Calculated properties

Task: estimate the DFT (PBEsol) result for HfRh$_3$ [Pm$\bar{3}$m].
Answer: bulk resistivity at room temperature 11.5 μΩ cm